First-principles data

Task: estimate the transition-state theory on HSE06-D3(BJ)//r2SCAN+rVV10 result for bis(acetylacetonato)dicarbonylruthenium adsorbed on a full inhibitor layer of (dimethylamino)trimethylsilane (bound by SiMe3(NMe2) + H* → SiC3H9* + C2H7N; 0.7 per nm²) on methyl-terminated amorphous SiO2 with residual OH (2.8 Si-CH3 and 1.4 OH per nm²), a model of SiOCH (10 Pa gas pressure, 1.45 nm² cell) (remark: not checked against measurements; one patch of a glass that a learned potential made; the slab may have a lower form; with estimated vibrations).
Answer: base-10 logarithm of the equilibrium fractional coverage of the intact adsorbate at 250 °C, without reactions -5.3

Q: What does transition-state theory on rev-vdW-DF2//r2SCAN+rVV10 give for tris(dimethylamino)(methyl)silane adsorbed on a-Si3N4 surface bearing 4.3 NH2 groups and 4.3 NH groups per nm² (10 Pa gas pressure, 1.16 nm² cell) (remark: not checked against measurements; one patch of a glass that a learned potential made; the slab has a lower form)?
A: The base-10 logarithm of the equilibrium fractional coverage of the intact adsorbate at 250 °C, without reactions is -8.5.

Task: estimate the binary-encounter-Bethe (BEB) theory on Hartree-Fock orbitals with an ωB97M-V threshold result for gaseous SnI4 (name: tin tetraiodide) (remark: not checked against measurements).
Answer: electron-impact ionisation rate coefficient for Maxwellian electrons at kT = 2 eV 1.2e-15 m³/s, electron-impact ionisation rate coefficient for Maxwellian electrons at kT = 3 eV 8.9e-15 m³/s, electron-impact ionisation rate coefficient for Maxwellian electrons at kT = 5 eV 5e-14 m³/s and electron-impact ionisation rate coefficient for Maxwellian electrons at kT = 10 eV 2.2e-13 m³/s

Q: What does rev-vdW-DF2 give for the Mo3Si(110) slab with one S atom substituted at the Mo site 2.4 Å below its Si-terminated surface?
A: The S height above the topmost atoms of the clean surface is -2.14 Å, the off-center displacement of S is 0.63 Å, the closest sulfur–molybdenum contact distance is 2.35 Å, the closest sulfur–silicon contact distance is 2.39 Å, the Bader net atomic charge Q(S) is -0.97 e and the largest shift in a host atom's position is 0.25 Å.